Calculated properties

compound; symmetry; case; measured; method; remark; result
Al4PAs2Sb; Pm, no. 6; neutral As self-interstitial, 32-site supercell; -; PBE; -; largest shift of a host atom 0.855 Å
TaW2; Fmmm, no. 69; (010) surface plane, 4.6 Å thick layer; -; EAM (force field); -; surface energy 2.34 J/m²
CdHgS2; R3m, no. 160; (11-20) surface plane, 6.2 Å thick layer; -; PBE; doubtful: it includes the strain energy of another functional's geometry; surface energy 0.29 J/m²
Zn4Te3Se; Amm2, no. 38; -; -; PET-OMAD-S (machine-learned potential); -; bulk modulus 51 GPa
Na3LiV4O12; C2, no. 5; -; -; PBE; -; calculated band gap 3.05 eV
RbK2AuO; P4/mmm, no. 123; -; -; MACE-MPA-0 (machine-learned potential); -; bulk modulus 16 GPa
beta′-MgAg; -; (110) surface plane, 9.3 Å thick layer; -; PBEsol; -; surface energy 0.96 J/m²
PbGe; F-43m, no. 216; (110) surface plane, 11.4 Å thick layer; -; PBE; -; work function 4.31 eV
rock-salt RbF; Fm-3m; (001) surface, 17.2 Å film; -; SevenNet-l3i5 (machine-learned potential); -; surface energy 0.16 J/m²
LiGaO2; P41212, no. 92; (001) surface plane, 9.6 Å thick layer; -; LDA; -; electron affinity 4.05 eV
Pr; Fm-3m, no. 225; (111) surface plane, 5.2 Å thick layer; Pr (P63/mmc): work function = 2.7 eV (value at 0 K); PBEsol; -; work function 3.43 eV
SnSi3CGe3; Cm; (010) surface, 5.8 Å film; -; PBEsol; -; "mean distance to the nearest neighbour 2.186 Å; distance between the film's outermost nuclei 4.686 Å; shortest distance between two atoms 1.790 Å"
MnReS4; P-1; sheet, 2 layers; -; LDA; doubtful; ionization energy 5.72 eV
SrHBr; P4/nmm, no. 129; Cl dopant on a Br site, 1-in-16 replacement; -; r2SCAN; -; "calculated widest gap near the Fermi level 4.290 eV; calculated gap between filled and empty levels 4.290 eV"
TaMoN2; P3m1, no. 156; (11-20) surface plane, 4.6 Å thick layer; -; r2SCAN; -; density of states within about 0.2 eV of the Fermi level 0.370 states/eV per atom
rock-salt PbTe; Fm-3m, no. 225; Sb dopant on a Pb site, 1-in-16 replacement; -; PBEsol; doubtful; substitution energy 0.96 eV